Computed values

MnZn3 (space group R-3m)
functional: LDA
remark: not the ground state; doubtful
formation energy: 0.11 eV/atom